crystal & symmetry & case & functional & remark & result \\
\hline
the gas-phase reaction Al(MeCp)Cl2 → AlHCl2 + cyclo[C(CH2)CHCHCHCH] & - & - & transition-state theory on ωB97M-V//PBE0-D3(BJ) with Lindemann falloff & this method missed its lab check on main-group rates; a bond opens before this saddle, over an unknown barrier & log10 of an upper bound on the rate constant in s⁻¹ (300 °C, in 100 Pa of N2) -7.4 \\
As-site-doped InAs (F-43m) with 2.8×10²⁰ Te atoms per cm³ (1.56% of that sublattice) & - & ordered doping with neutral centers, lattice parameters constrained to undoped r2SCAN+rVV10 values, excluding spin-orbit coupling & TASK on r²SCAN geometries & not checked against measurements & number of free electrons per dopant 1 \\
wurtzite GaN & P63mc & Pt on Ga's site, net spin 2 μB at charge -1 and 1 μB at charge -2 & HSE06 & - & mass-weighted displacement ΔQ between the charge states (-1/-2) 5.00 amu^½ Å; largest displacement of an atom between the charge states (-1/-2) 0.34 Å \\
amorphous Si3N4 network & - & reaction Si-N + H2S → Si-SH + H-N of one molecule with one Si-N bond, saddle-point configuration, one Si–N bond (1.82 Å) picked for low saddle-point energy, attacked Si bound to 4 N, leaving N shared by 3 Si, angles of 90° and 134° with this bond & r²SCAN+rVV10 & a learned potential made the glass; other bonds change too; the highest of 2 saddles & imaginary wavenumber with the rest of the glass held still 549 cm-1; distance from the attacked Si to the leaving N 3.22 Å; distance from the attacked Si to the molecule's S 2.43 Å; distance from the molecule's S to the transferred H 1.42 Å; distance from the leaving N to the transferred H 1.54 Å \\
fluorinated β-Ga2O3(010), with 2.9 terminal F and 8.7 bridging F per nm² & - & etch step *GaF2 + HF(g) → *GaF2-F + H (on 1 F) (HF splitting its H-F bond), at a site with one Ga that starts bonded to F at 1.75, F at 1.99, O at 1.87, O at 1.87 and O at 2.05 Å, 1.37 nm² cell & r²SCAN+rVV10 & the path only exchanges a proton, and ends with the molecule whole; the surface is metastable, as it has a lower form & change in the cell's outward dipole (with the products adsorbed, from the surface before the step) 0.23 e Å \\
TiAl & P4/mmm & free-standing 0.69 nm thick (111) film, indices of the four-atom cell, 3 atomic layers & r2SCAN & magnetic here, unlike the bulk, perhaps spuriously & relaxed interlayer spacing (layers 1 and 2 from the top) 2.316 Å; relaxed interlayer spacing (layers 2 and 3 from the top) 2.316 Å \\
gadolinium-doped AlN, rocksalt phase, doping level 25% of cation sites & - & cell and ions relaxed to zero stress, single Al36Gd12N48 SQS cell & HSE06 on r²SCAN+rVV10 geometries & the same calculation in r2SCAN+rVV10 missed its lab check & energy relative to the wurtzite phase 406.6 meV per formula unit \\
c-Si & - & complex formed by substitutional In and interstitial Li, energetically preferred configuration in each charge state & HSE06 & - & relaxation volume (charge 0) 16.8 Å³; slope of the formation energy with tensile biaxial strain in the (001) plane (charge 0) -129 meV/%; slope of the formation energy with tensile strain under uniaxial stress along [110] (charge 0, minimum over orientations) -69 meV/%; slope of the formation energy with tensile strain under uniaxial stress along [110] (charge 0, maximum over orientations) -51 meV/% \\
an isolated pair of neutral Y and Tc atoms & - & lowest electronic state found, head-on collision, by centre-of-mass energy & scalar-relativistic MP2 & not checked against measurements; less sure, as one determinant describes the pair poorly; far from CCSD(T), as second order isn't enough & distance of closest approach (at 1 eV) 1.634 Å \\
TiN & Fm-3m & randomly distributed substitutional Si on Ti sites, Ti-site fraction 12%, overall site fraction 5.8/100, no phonons, direction-averaged & PBEsol + Kubo-Greenwood & not checked against measurements & residual resistivity 55.8 μΩ cm; residual resistivity per defect concentration 9.7 μΩ cm per % of sites \\
the gas-phase reaction Cu(hfac)(thf) → Cu(hfac) + THF & - & hfac: hexafluoroacetylacetonato, thf: tetrahydrofuran & a collision-limit estimate on r²SCAN-D4//PBE0-D3(BJ) & not checked against measurements & log10 of an upper bound on the high-pressure rate constant in s⁻¹ (200 °C) 5.2; log10 of an upper bound on the high-pressure rate constant in s⁻¹ (300 °C) 7.5; log10 of an upper bound on the high-pressure rate constant in s⁻¹ (400 °C) 9.1 \\
gas-phase reaction AcOH⁺ → OAc⁺ (rearranged) + H & - & parent molecule: acetic acid & ωB97M-V//ωB97X-D3(BJ) & not checked against measurements & dissociation energy at 0 K 1.84 eV \\